Simulation summary

hydroxylated (101) surface of α-cristobalite SiO2, 4.9 OH nm⁻², all single silanols, reaction O-SiHMe(OEt)* + O3 → O-SiH(OEt)(OOOMe)* (oxidant's insertion; following O-H* + SiHMe(OEt)2 → O-SiHMe(OEt)* + EtOH; the grafted Si is bonded to one O of the surface), surface cell area 1.63 nm² / transition-state theory on RPBE//r2SCAN+rVV10 (remark: not checked against measurements; a lower path may exist; one determinant describes ozone poorly) / log10 of the rate of crossing the barrier in s⁻¹ (from the gas at 1 Torr, per free site, 100 °C): -12.9 / log10 of the rate of crossing the barrier in s⁻¹ (from the gas at 1 Torr, per free site, 200 °C): -9.8 / log10 of the rate of crossing the barrier in s⁻¹ (from the gas at 1 Torr, per free site, 300 °C): -7.7 / log10 of the rate of crossing the barrier in s⁻¹ (from the gas at 1 Torr, per free site, 400 °C): -6.3
β-Si3N4(0001) with mixed NH2 (6.0 per nm²) and NH (6.0 per nm²) termination, reaction N-H* + VCl4 → N-VCl3* + HCl (first ligand exchange), surface cell area 1.50 nm² / transition-state theory on RPBE//r2SCAN+rVV10 (remark: r2SCAN+rVV10 missed its lab check on barriers; a lower path may exist) / log10 of the rate of crossing the barrier in s⁻¹ (from the gas at 1 Torr, per free site, 100 °C): -16.0 / log10 of the rate of crossing the barrier in s⁻¹ (from the gas at 1 Torr, per free site, 200 °C): -12.5 / log10 of the rate of crossing the barrier in s⁻¹ (from the gas at 1 Torr, per free site, 300 °C): -10.3 / log10 of the rate of crossing the barrier in s⁻¹ (from the gas at 1 Torr, per free site, 400 °C): -8.6
β-ZrF4(100), ligand transfer F* + SiFCl3 → Cl* + SiF2Cl2, which hands Cl to a top Zr atom (originally bonded to 6 F), 1.54 nm² cell / transition-state theory on r2SCAN+rVV10 (remark: this method missed its lab check on barriers) / log10 of the rate of crossing the barrier in s⁻¹ (from the gas at 1 Torr, per free site, 150 °C): -3.2 / log10 of the rate of crossing the barrier in s⁻¹ (from the gas at 1 Torr, per free site, 250 °C): -2.7 / log10 of the rate of crossing the barrier in s⁻¹ (from the gas at 1 Torr, per free site, 350 °C): -2.3 / log10 of the rate constant of crossing the barrier in s⁻¹ (from the adsorbed state, 150 °C): 0.8 / log10 of the rate constant of crossing the barrier in s⁻¹ (from the adsorbed state, 250 °C): 2.9 / log10 of the rate constant of crossing the barrier in s⁻¹ (from the adsorbed state, 350 °C): 4.3
amorphous Si2N2O with 1.7 × 10¹⁴ NH2/cm², 3.4 × 10¹⁴ OH/cm² and 3.4 × 10¹⁴ NH/cm², etch step (*N)(*O)2Si(NH2) + H2O(g) → (*N)(*O)2Si(OH) + NH3(g) (H2O replacing NH2), 1.18 nm² slab cell, reaction at the Si with starting bonds of 1.63 and 1.64 Å to O and 1.71 and 1.72 Å to N, of which the 1.71 Å one is cleaved / transition-state theory on r2SCAN+rVV10 (remark: this method missed its lab check on barriers; its edge-sharing tetrahedra may be unusually reactive; one patch of a glass that a learned potential made; one site of one small amorphous model; the surface is metastable, as it has a lower form) / log10 of the rate of crossing the barrier in s⁻¹ (from the gas at 1 Torr, per free site, 250 °C): -2.8 / log10 of the rate of crossing the barrier in s⁻¹ (from the gas at 1 Torr, per free site, 600 °C): -1.0 / log10 of the rate constant of crossing the barrier in s⁻¹ (from the adsorbed state, 25 °C): -8.7 / log10 of the rate constant of crossing the barrier in s⁻¹ (from the adsorbed state, 250 °C): 0.6 / log10 of the rate constant of crossing the barrier in s⁻¹ (from the adsorbed state, 600 °C): 5.5
Si(111), with one OH on each top Si atom, reaction O-H* + InMe3 → O-InMe2* + CH4 (first ligand exchange), 1.15 nm² surface cell / transition-state theory on HSE06-D3(BJ)//r2SCAN+rVV10 with a ωB97M-V cluster correction (remark: r2SCAN+rVV10 missed its lab check on barriers) / log10 of the rate of crossing the barrier in s⁻¹ (from the gas at 1 Torr, per free site, 100 °C): 0.3 / log10 of the rate of crossing the barrier in s⁻¹ (from the gas at 1 Torr, per free site, 200 °C): 0.0 / log10 of the rate of crossing the barrier in s⁻¹ (from the gas at 1 Torr, per free site, 300 °C): -0.2 / log10 of the rate of crossing the barrier in s⁻¹ (from the gas at 1 Torr, per free site, 400 °C): -0.2 / log10 of the rate constant of crossing the barrier in s⁻¹ (from the adsorbed state, 100 °C): 3.2 / log10 of the rate constant of crossing the barrier in s⁻¹ (from the adsorbed state, 200 °C): 5.2
clean m-WO3(001), etch step SF4(g) → F (on 1 W) + SF3 (on 1 O) (SF4 breaking its S-F bond), surface unit cell of 1.08 nm² / transition-state theory on RPBE//r2SCAN+rVV10 (remark: not checked against measurements; a higher saddle may lie on the way) / log10 of the rate of crossing the barrier in s⁻¹ (from the gas at 1 Torr, per free site, 25 °C): -26.3 / log10 of the rate of crossing the barrier in s⁻¹ (from the gas at 1 Torr, per free site, 250 °C): -15.0 / log10 of the rate of crossing the barrier in s⁻¹ (from the gas at 1 Torr, per free site, 600 °C): -8.7
clean c(4×4)β surface of AlAs(001), reaction H2S(g) → SH* + H* (dissociative adsorption) at the two atoms of one dimer (bare As and bare As), the dimer sits at the centre of its block, 1.28 nm² lateral cell / transition-state theory on rev-vdW-DF2//r2SCAN+rVV10 (remark: r2SCAN+rVV10 missed its lab check on barriers) / log10 of the rate of crossing the barrier in s⁻¹ (from the gas at 1 Torr, per free site, 400 °C): -4.8 / log10 of the rate of crossing the barrier in s⁻¹ (from the gas at 1 Torr, per free site, 550 °C): -3.3 / log10 of the rate of crossing the barrier in s⁻¹ (from the gas at 1 Torr, per free site, 700 °C): -2.3
unpassivated clean GaAs(110) surface, reaction AsH3(g) → AsH2* + H* (dissociative adsorption; AsH2 goes to the Al atom and H to the As atom) at two bonded surface atoms (bare Al and bare As), surface cell area 1.35 nm² / transition-state theory on HSE06-D3(BJ)//r2SCAN+rVV10 (remark: r2SCAN+rVV10 missed its lab check on barriers; a higher saddle may lie on the way) / log10 of the rate of crossing the barrier in s⁻¹ (from the gas at 1 Torr, per free site, 400 °C): 1.3 / log10 of the rate of crossing the barrier in s⁻¹ (from the gas at 1 Torr, per free site, 550 °C): 1.6 / log10 of the rate of crossing the barrier in s⁻¹ (from the gas at 1 Torr, per free site, 700 °C): 1.9 / log10 of the rate constant of crossing the barrier in s⁻¹ (from the adsorbed state, 400 °C): 4.5 / log10 of the rate constant of crossing the barrier in s⁻¹ (from the adsorbed state, 550 °C): 6.0 / log10 of the rate constant of crossing the barrier in s⁻¹ (from the adsorbed state, 700 °C): 7.1
unpassivated clean GaAs(110) surface, reaction SiH4(g) → SiH3* + H* (dissociative adsorption; SiH3 goes to the As atom and H to the Ga atom) at two top atoms that face each other across a trough (bare Ga and bare As), surface cell area 1.35 nm² / transition-state theory on RPBE//r2SCAN+rVV10 (remark: r2SCAN+rVV10 missed its lab check on barriers) / log10 of the rate of crossing the barrier in s⁻¹ (from the gas at 1 Torr, per free site, 400 °C): -6.0 / log10 of the rate of crossing the barrier in s⁻¹ (from the gas at 1 Torr, per free site, 550 °C): -4.5 / log10 of the rate of crossing the barrier in s⁻¹ (from the gas at 1 Torr, per free site, 700 °C): -3.5
Ge(111), with one H on each top Ge atom, etch step (*Ge)GeHCl2 + HCl(g) → *GeH + GeHCl3(g) (HCl breaking the last Ge-Ge back bond), 1.25 nm² cell / transition-state theory on RPBE//r2SCAN+rVV10 (remark: r2SCAN+rVV10 missed its lab check on barriers; a lower path may exist) / log10 of the rate of crossing the barrier in s⁻¹ (from the gas at 1 Torr, per free site, 25 °C): -30.4 / log10 of the rate of crossing the barrier in s⁻¹ (from the gas at 1 Torr, per free site, 250 °C): -16.1 / log10 of the rate of crossing the barrier in s⁻¹ (from the gas at 1 Torr, per free site, 600 °C): -8.4
amorphous Al2O3 with no adsorbates or capping groups, etch step CCl4(g) → CCl3 (near the surface, with no covalent bond to it) + Cl (on 1 Al), with the surface's Al-O formed, where the CCl3 is held as a cation (CCl4 breaking its C-Cl bond), 1.11 nm² supercell / transition-state theory on rev-vdW-DF2//r2SCAN+rVV10 (remark: not checked against measurements; one patch of a glass that a learned potential made) / log10 of the rate of crossing the barrier in s⁻¹ (from the gas at 1 Torr, per free site, 250 °C): 4.3 / log10 of the rate of crossing the barrier in s⁻¹ (from the gas at 1 Torr, per free site, 600 °C): 3.3 / log10 of the rate constant of crossing the barrier in s⁻¹ (from the adsorbed state, 25 °C): 8.1 / log10 of the rate constant of crossing the barrier in s⁻¹ (from the adsorbed state, 250 °C): 10.0 / log10 of the rate constant of crossing the barrier in s⁻¹ (from the adsorbed state, 600 °C): 11.0
bare monoclinic ZrO2(001), etch step CHF3(g) → CF2 (near the surface, with no covalent bond to it) + F (on 2 Zr) + H (on 1 O) (CHF3 breaking its C-F bond), 1.07 nm² cell / transition-state theory on RPBE//r2SCAN+rVV10 (remark: not checked against measurements; other bonds change too; the surface is metastable, as it has a lower form) / log10 of the rate of crossing the barrier in s⁻¹ (from the gas at 1 Torr, per free site, 25 °C): -13.9 / log10 of the rate of crossing the barrier in s⁻¹ (from the gas at 1 Torr, per free site, 250 °C): -7.2 / log10 of the rate of crossing the barrier in s⁻¹ (from the gas at 1 Torr, per free site, 600 °C): -3.4
bare (110)-oriented rutile GeO2 surface, etch step SOCl2(g) → Cl (on 1 Ge) + SOCl (on 1 Ge and 1 O) (SOCl2 breaking its S-Cl bond), 1.07 nm² supercell / transition-state theory on RPBE//r2SCAN+rVV10 (remark: not checked against measurements; sensitive to the slab's thickness) / log10 of the rate of crossing the barrier in s⁻¹ (from the gas at 1 Torr, per free site, 600 °C): -3.9
otherwise H-covered Ge(001)-2×1, reaction SiH3Cl(g) → SiH2Cl* + H* (dissociative adsorption; SiH2Cl goes to the Ge atom and H to the Sn atom) at the two atoms of one dimer (bare Ge and bare Sn), 2.56 nm² cell / transition-state theory on RPBE//r2SCAN+rVV10 (remark: r2SCAN+rVV10 missed its lab check on barriers) / log10 of the rate of crossing the barrier in s⁻¹ (from the gas at 1 Torr, per free site, 300 °C): -6.8 / log10 of the rate of crossing the barrier in s⁻¹ (from the gas at 1 Torr, per free site, 400 °C): -5.5 / log10 of the rate of crossing the barrier in s⁻¹ (from the gas at 1 Torr, per free site, 500 °C): -4.5
dimerized Si0.5Ge0.5(100)-(2×1) with all dimer atoms singly capped by chlorine, etch step (*Si)SiCl3 + HCl(g) → *SiH + SiCl4(g) (HCl breaking the last Si-Si back bond; once the site has reacted with 2 HCl), Si–Cl = 2.04/2.04/2.04 Å and Si–Si = 2.38 Å at the reacting Si before scission of its 2.38 Å bond, 1.22 nm² supercell / transition-state theory on HSE06-D3(BJ)//r2SCAN+rVV10 with a ωB97M-V cluster correction (remark: r2SCAN+rVV10 missed its lab check on barriers; a higher saddle may lie on the way; a lower path may exist; includes the strain of a crowded layer; one random arrangement of the alloy) / log10 of the rate of crossing the barrier in s⁻¹ (from the gas at 1 Torr, per free site, 25 °C): -30.8 / log10 of the rate of crossing the barrier in s⁻¹ (from the gas at 1 Torr, per free site, 250 °C): -16.3 / log10 of the rate of crossing the barrier in s⁻¹ (from the gas at 1 Torr, per free site, 600 °C): -8.5 / log10 of the rate constant of crossing the barrier in s⁻¹ (from the adsorbed state, 25 °C): -24.3 / log10 of the rate constant of crossing the barrier in s⁻¹ (from the adsorbed state, 250 °C): -9.0
clean GaP(001)-(2×4) mixed-dimer reconstruction, reaction Si2H6(g) → SiH3* + SiH3* (dissociative adsorption; SiH3 goes to the Ga atom and SiH3 to the P atom) at the two atoms of one dimer (bare Ga and bare P), 2.36 nm² surface cell / transition-state theory on rev-vdW-DF2//r2SCAN+rVV10 (remark: r2SCAN+rVV10 missed its lab check on barriers; the path's product lies well above the lowest) / log10 of the rate of crossing the barrier in s⁻¹ (from the gas at 1 Torr, per free site, 400 °C): -2.7 / log10 of the rate of crossing the barrier in s⁻¹ (from the gas at 1 Torr, per free site, 550 °C): -1.8 / log10 of the rate of crossing the barrier in s⁻¹ (from the gas at 1 Torr, per free site, 700 °C): -1.1 / log10 of the rate constant of crossing the barrier in s⁻¹ (from the adsorbed state, 400 °C): 4.9 / log10 of the rate constant of crossing the barrier in s⁻¹ (from the adsorbed state, 550 °C): 6.2 / log10 of the rate constant of crossing the barrier in s⁻¹ (from the adsorbed state, 700 °C): 7.0
clean InN(000-1)-(2×2) with In adatoms, reaction H2(g) → H* + H* (dissociative adsorption; H goes to the N rest atom and H to the In adatom) at an adatom and the nearest rest atom (bare In and bare N), surface cell area 1.30 nm² / transition-state theory on HSE06-D3(BJ)//r2SCAN+rVV10 (remark: r2SCAN+rVV10 missed its lab check on barriers) / log10 of the rate of crossing the barrier in s⁻¹ (from the gas at 1 Torr, per free site, 400 °C): 2.8 / log10 of the rate of crossing the barrier in s⁻¹ (from the gas at 1 Torr, per free site, 550 °C): 3.0 / log10 of the rate of crossing the barrier in s⁻¹ (from the gas at 1 Torr, per free site, 700 °C): 3.1